Simulation summary

tetragonal P42/nmc ZrO$_2$ with Sr and W substituting 6.25% and 6.25% of the cations, respectively, fully relaxed Zr$_{28}$Sr$_2$W$_2$O$_{64}$ supercell, one special quasi-random structure; r²SCAN+rVV10; ECN of Sr: 7.8; average first-shell bond length of Sr: 2.446 Å; ECN of Zr: 6.5; average first-shell bond length of Zr: 2.147 Å; ECN of W: 4.6; average first-shell bond length of W: 1.856 Å
polar orthorhombic (Pca21) Hf0.5Zr0.5O2 with Sr on 6.25% of the cation sites and compensating vacancies on 3.12% of the O sites, clamped to the polar phase's (111) plane at 0% biaxial strain, in its own lowest orientation, one quasi-random Hf15Zr15Sr2O62 cell; r²SCAN+rVV10; ECN of Sr: 6.2; average first-shell bond length of Sr: 2.452 Å; ECN of Hf: 6.6; average first-shell bond length of Hf: 2.126 Å; ECN of Zr: 6.4; average first-shell bond length of Zr: 2.138 Å
perovskite CaTiO3 with 1 Sr for Ca and 1 Hf for Ti in 8 formula units, one quasi-random cell, stress-free, space group P1; r²SCAN+rVV10 (remark: not checked against measurements); ECoN(Sr): 8.7; maximum Sr displacement from the ideal position: 0.10 Å; average bond length d$_{av}$ of Ti: 1.953 Å; shortest bond distance involving titanium: 1.880 Å; ECoN(Ti): 5.9; maximum Ti displacement from the ideal position: 0.10 Å